* AlTaO4 [Pbcn], -3% biaxial strain in the (100) plane: GGA-PBE (remark: doubtful) strain energy E$_s$ 24.24 meV per atom
* CuPt-ordered Ga$_{0.5}$Al$_{0.5}$As, -4.5% uniaxial strain parallel to [0001]: GGA-PBE strain energy E$_s$ 18.66 meV per atom, axial stress under uniaxial loading (tensile positive) -5.583 GPa
* rutile-type ZrO$_2$, (100) biaxial strain, ε = -1.2%: rigid-ion Morse (force field) strain energy E$_s$ 3.694 meV per atom, avg. in-plane stress (+ = tension) -3.866 GPa
* InSb, +1.2% uniaxial strain parallel to [111]: PET-MAD-S 1.6 (machine-learned potential) strain energy E$_s$ 1.210 meV per atom, axial stress under uniaxial loading (tensile positive) 0.879 GPa
* K$_2$MnCoF$_6$ [P4/mmm, tetragonal], +0.8% uniaxial strain parallel to [100]: PET-OMat-S (machine-learned potential) (remark: not the ground state) strain energy E$_s$ 0.267 meV per atom, axial stress under uniaxial loading (tensile positive) 0.726 GPa
* HfSiO$_4$ [Cmmm, orthorhombic], +2.4% (100) biaxial strain, out-of-plane dimension fixed: PET-MAD-S 1.6 (machine-learned potential) strain energy E$_s$ 20.34 meV per atom, avg. in-plane stress (+ = tension) 12.83 GPa
* ordered W$_{0.5}$Mo$_{0.5}$ [Cmmm, orthorhombic], (010) biaxial strain, ε = +2%: EAM (force field) strain energy E$_s$ 18.98 meV per atom, avg. in-plane stress (+ = tension) 9.228 GPa
* BaSrTi2O6 [P4/mmm], +0.75% uniaxial strain along [001]: PET-OMAD-S (machine-learned potential) strain energy E$_s$ 0.546 meV per atom, axial stress under uniaxial loading (tensile positive) 1.905 GPa
* KNbO3 [Amm2], +4.5% shear strain between [001] and [010]: GGA-PBE strain energy E$_s$ 1.162 meV per atom, σ$_{shear}$ 0.592 GPa
* Fe$_4$O$_3$F$_5$ [Amm2, orthorhombic], -2.25% uniaxial deformation along [010], cell otherwise fixed: SevenNet-l3i5 (machine-learned potential) strain energy E$_s$ 2.768 meV per atom, axial stress under uniaxial loading (tensile positive) -3.261 GPa
* Ta$_2$NbVO$_{10}$ [Pm, monoclinic], +1.5% uniaxial deformation along [001], cell otherwise fixed: GGA-PBE strain energy E$_s$ 2.514 meV per atom, axial stress under uniaxial loading (tensile positive) 4.272 GPa
* HfNiGeSi [Pmn2$_1$, orthorhombic], (010) biaxial strain, ε = -1.2%: SevenNet-0 (machine-learned potential) (remark: doubtful: it relaxed to a cell whose proportions differ from the given one's by over 8%) strain energy E$_s$ 2.072 meV per atom, avg. in-plane stress (+ = tension) -1.705 GPa
* epsilon-Cu3Sn [Pmmn], +2.4% biaxial strain in the (001) plane: GGA-PBEsol (remark: doubtful) strain energy E$_s$ 6.720 meV per atom
* ordered ZnZr$_{0.5}$Ti$_{0.5}$O$_3$ [C2/m, monoclinic], (001) biaxial strain, ε = -1%: rigid-ion Morse (force field) strain energy E$_s$ 2.034 meV per atom, avg. in-plane stress (+ = tension) -2.623 GPa
* Na$_2$SrGeS$_4$ [I$\bar{4}$2m, tetragonal], +3% uniaxial strain parallel to [001]: GGA-PBEsol strain energy E$_s$ 2.892 meV per atom, axial stress under uniaxial loading (tensile positive) 1.371 GPa
* ordered Ge$_{0.75}$Sn$_{0.25}$ [P$\bar{3}$m1, trigonal], (0001) biaxial strain, ε = -0.8%: GGA-PBEsol strain energy E$_s$ 1.661 meV per atom, avg. in-plane stress (+ = tension) -1.175 GPa
* ordered CdSe$_{0.75}$Te$_{0.25}$ [P3m1, trigonal], +2.4% (0001) biaxial strain, out-of-plane dimension fixed: DFT-LDA strain energy E$_s$ 12.46 meV per atom, avg. in-plane stress (+ = tension) 2.722 GPa
* ordered SrHf$_{0.5}$Ti$_{0.5}$O$_3$ [P4/mmm, tetragonal], (001) biaxial strain, ε = -2%: GGA-PBEsol strain energy E$_s$ 14.42 meV per atom, avg. in-plane stress (+ = tension) -9.146 GPa
* Sc2Cd3SnO8 [Cm], +3% uniaxial strain along [001]: SevenNet-0+D3(BJ) (machine-learned potential) strain energy E$_s$ 3.487 meV per atom, axial stress under uniaxial loading (tensile positive) 2.733 GPa
* In$_6$PAs$_5$ [Pm, monoclinic], shear strain of +1.5% between the [001] and [100] directions: r2SCAN meta-GGA strain energy E$_s$ 0.493 meV per atom, σ$_{shear}$ 0.380 GPa
* beta-quartz SiO$_2$, (10$\bar{1}$0) biaxial strain, ε = +3%: BKS (force field) strain energy E$_s$ 17.90 meV per atom, avg. in-plane stress (+ = tension) 6.915 GPa
* AgInAsI [R3m], -4.5% biaxial strain in the (11-20) plane: SevenNet-l3i5 (machine-learned potential) strain energy E$_s$ 23.58 meV per atom, avg. in-plane stress (+ = tension) -2.487 GPa
* Li$_2$SrGa$_2$ [I4/mmm, tetragonal], (001) biaxial strain, ε = +3%: PET-OMat-S (machine-learned potential) strain energy E$_s$ 6.934 meV per atom, avg. in-plane stress (+ = tension) 1.618 GPa
* ZrNbN$_2$ [P$\bar{6}$m2, hexagonal], (0001) biaxial strain, ε = -3%: SevenNet-l3i5 (machine-learned potential) strain energy E$_s$ 35.61 meV per atom, avg. in-plane stress (+ = tension) -17.03 GPa